Computed values

an O vacancy with added 2 H near the interface of amorphous HfO2 on amorphous InGaZn4O7, 1.8 Å into the amorphous InGaZn4O7 from interface 1 | HSE (remark: one site in one model; shallow levels aren't counted; the passivant doesn't stay bonded at the defect) | equilibrium charge state over the entire bandgap of amorphous InGaZn4O7: 4 e
aluminum substituting for zinc near the interface of amorphous Al2O3 on amorphous InGaZn4O7, within non-crystalline InGaZn4O7, 0.1 Å from interface no. 1 | r²SCAN (remark: one site in one model; shallow levels aren't counted) | equilibrium charge state over the entire bandgap of amorphous InGaZn4O7: 1 e